{"formula": "Hf3Zn2 intermetallic", "sg": "P4/mmm", "case": "(110) surface, 9.1 Å slab", "xc": "HSE06", "work function [eV]": 4.3}
{"formula": "PdZrSb2", "sg": "P4/nmm", "case": "(100) surface, 8.5 Å film", "xc": "PBEsol", "work function [eV]": 4.4}